crystal, symmetry, system, functional, WF [eV]
MgPb3, P-6m2, "(11-20) surface, 3.5 Å film", PBE, 3.89
theta-Al2Cu, -, "(100) surface, 12.0 Å film", PBEsol, 4.42